Calculated properties

LaN2OTa (Fmm2), Si_N (6-fold site), 1 in 16
functional: GGA-PBEsol
substitution energy E_sub: 5.96 eV

Zr2TiNb2N5 (I4mm), (110) surface, 8.8 Å film
functional: GGA-PBEsol
surface energy per unit area: 1.38 J m-2